{"formula": "LuCu5", "sg": "F-43m", "case": "r2SCAN structure", "xc": "LAK", "product ρλ of resistivity and mean free path (constant mean free path) [×10⁻¹⁶ Ω m²]": 13.3}
{"formula": "elementary step CH2NH2* + * → CH2* + NH2* on Si-terminated TaSi2(10-12)", "xc": "harmonic transition-state theory on r2SCAN+rVV10//rev-vdW-DF2", "remark": "the same calculation in rev-vdW-DF2 missed its lab check on barriers", "log10 of the forward rate constant in s⁻¹ (200 °C)": 0.6, "log10 of the forward rate constant in s⁻¹ (300 °C)": 2.9, "log10 of the forward rate constant in s⁻¹ (400 °C)": 4.6}
{"formula": "clean Si(001)-(2×1) surface", "case": "reaction NH3(g) → NH2* + H* (dissociative adsorption) at neighbouring atoms of two dimers in one row (bare Ge and bare Ge), 2.36 nm² simulation cell", "xc": "rev-vdW-DF2//r2SCAN+rVV10", "remark": "r2SCAN+rVV10 missed its lab check on barriers; a state with two lone dangling bonds may have a lower, spin-polarized form", "transition-state energy (relative to the separated reactants) [eV]": 0.12, "reverse barrier [eV]": 0.60}
{"formula": "NbS", "sg": "P-6m2", "xc": "PBEsol + Boltzmann transport", "remark": "the same calculation in r2SCAN missed its lab check", "phonon-limited resistivity at 673 K (along a) [μΩ cm]": 48.4, "phonon-limited resistivity at 673 K (along c) [μΩ cm]": 27.5, "phonon-limited resistivity at 673 K (averaged over directions) [μΩ cm]": 38.7}
{"formula": "solid Ta(NMe2)4Cl", "case": "molecular crystal, space group P21/c, 4 formula units per primitive cell", "xc": "rev-vdW-DF2", "remark": "this method missed its lab check on differences between like compounds; this functional's sublimation energies depend on the pseudopotentials", "static sublimation energy (no vibrations) [kJ/mol]": 103.7, "sublimation enthalpy at 298 K (estimated as the static energy minus 2RT) [kJ/mol]": 98.8, "energy to separate the crystal into unrelaxed molecules [kJ/mol]": 107.1, "energy change of a free molecule on relaxing from its shape in the crystal [kJ/mol]": -3.4}
{"formula": "gas-phase conversion of TaF5 to Ta(HCOO)F4 via protonolysis by HCOOH with release of HF", "xc": "transition-state theory with Eckart tunneling on ωB97M-V//ωB97X-D3(BJ)", "remark": "this method missed its lab check on rates; overstated, as the saddle lies below the reactants", "log10 of the rate constant in cm³ molecule⁻¹ s⁻¹ (100 °C, high-pressure limit)": -13.5, "log10 of the rate constant in cm³ molecule⁻¹ s⁻¹ (200 °C, high-pressure limit)": -13.8, "log10 of the rate constant in cm³ molecule⁻¹ s⁻¹ (300 °C, high-pressure limit)": -13.9, "log10 of the rate constant in cm³ molecule⁻¹ s⁻¹ (400 °C, high-pressure limit)": -13.9}
{"formula": "amorphous In-Ga-Zn oxide (In:Ga:Zn = 1:1:2)", "case": "O atom (of a hydroxyl; neighbours Ga at 2.07 Å (which has 5 O), In at 2.21 Å (6 O), In at 2.46 Å (5 O); H at 0.986 Å; 0.99 Å from the defect) at interstitial H (charge -1; as a hydroxyl; nearest metals Ga at 2.5 Å, In at 2.7 Å, Ga at 2.8 Å, In at 3.0 Å and Zn at 3.1 Å)", "xc": "HSE06 on r2SCAN geometries", "remark": "such values missed their lab check; a learned potential made the glass; the structure isn't a minimum in HSE06; metals trap two of the electrons, and in HSE06 such forms are almost never as stable as charge +1; includes a lasting rearrangement of the glass", "quadrupole coupling C_Q of ¹⁷O [MHz]": -4.95, "field-gradient asymmetry η": 0.49}
{"formula": "RuCpEt(CO)2 adsorbed on amorphous Si3N4 with 4.3 NH2 and 4.3 NH per nm²", "case": "coverage 0.86 per nm², intact", "xc": "HSE06-D3//r2SCAN+rVV10", "remark": "not checked against measurements; one small patch, and a learned potential made the glass; the surface is metastable, as it has a lower form; at best metastable, as a reacted form is lower in r2SCAN+rVV10", "adsorption energy (negative if bound) [eV]": -0.91}